Within DFT (PBE), B2FeNi (space group Pmc2_1) ([100] axis strained uniaxially by -1.5%) is found to have a volume of 8 Å^3/atom.
MnS2 (space group Pa-3) (constrained to the MnSe2 lattice) was studied in DFT (PBEsol), where its average nearest-neighbor distance equals 2.390 Å and its mean S-site bond distance (CN = 4) equals 2.454 Å.
Within DFT-LDA, Ir3O8Rh (space group Cmmm) is found to have a volume of 10 Å^3/atom.
Hf3GeO8 (space group Amm2) (on the lattice of Hf3ZrO8) was studied in HSEsol, where its computed smallest valence-to-conduction band gap at the same k-point equals 3.349 eV.
Within DFT (PBE), FeB-type TiSi (space group Pnma) (+1.5% uniaxial strain along [010]) is found to have a longest Ti–X distance (X = first-shell neighbor) of 2.756 Å and an average lateral strain of -0.421 %.
monoclinic Cu2S3Sn (ε_biax = +1.2% in the (001) plane) was studied in r2SCAN meta-GGA, where its energy difference ΔE with respect to the unstrained lattice equals 2.280 meV per atom and its average in-plane stress (tensile positive) equals 1.509 GPa.
GeSi (space group Cm) ([100] axis strained uniaxially by +3%) was studied in GFN1-xTB (tight binding), where its volume equals 25 Å^3/atom.
Within DFT (PBE), Na2O (space group Pnma) (+1% uniaxial strain along [100]) (remark: doubtful) is found to have a hole conductivity effective mass (directional harmonic mean) of 1.079 m0.